{"formula": "ErCoGa2", "sg": "Cmcm", "case": "(010) surface", "xc": "PET-MAD, on structures that it relaxed and DFT didn't", "remark": "on (010), nearest to Er and Ga", "dissociative adsorption energy of CH4 with fragments on neighboring sites, relaxed and evaluated with a machine-learned potential [eV]": -0.03}
{"formula": "ThRhZn", "sg": "No. 62", "case": "(210) surface plane", "xc": "PET-MAD, on structures that it relaxed and DFT didn't", "remark": "on (210), nearest to Rh and Th", "dissociative adsorption energy of CH4 with fragments on neighboring sites, relaxed and evaluated with a machine-learned potential [eV]": 0.08}